{"formula": "Ti(CH3C(CH2)CH3)Cl3 on the Al termination of Al3Ti(110)", "xc": "RPBE//rev-vdW-DF2", "remark": "the same calculation in rev-vdW-DF2 missed its lab check", "formation energy ΔEf with respect to solid titanium and gaseous CH4, HCl and H2 [eV]": -0.29}